First-principles data

Crystal, Space group, System, Functional, Remark, Specific surface energy [J m⁻²]
Mg4PdZn, C2/m, "(100) surface, 15.1 Å film", PET-OMat-S (machine-learned potential), -, 0.66
BiAu3, Pmmn, "(100) facet, slab thickness = 4.6 Å", GGA-PBEsol, -, 0.90
rutile SnO2, P42/mnm, "(100) surface, 7.2 Å film", PBE+D3(BJ), doubtful: it includes the strain energy of another functional's geometry, 1.46
ZnCdSe2, P3m1, "(11-20) facet, slab thickness = 4.1 Å", GGA-PBEsol, -, 0.27
Ru2GeSi, P2_1, "(100) facet, slab thickness = 9.5 Å", r²SCAN, doubtful: it includes the strain energy of another functional's geometry, 1.93
orthorhombic magnesium silicon nitride, Pna2_1, "(100) facet, slab thickness = 10.6 Å", MACE-MPA-0 (machine-learned potential), -, 2.03
TiCoSi, P-62m, "(10-10) surface, 20.6 Å film", GGA-PBEsol, -, 3.10
ZrHfN2, P-6m2, "(11-20) facet, slab thickness = 7.9 Å", vdW-DF-C09, doubtful: it includes the strain energy of another functional's geometry, 3.21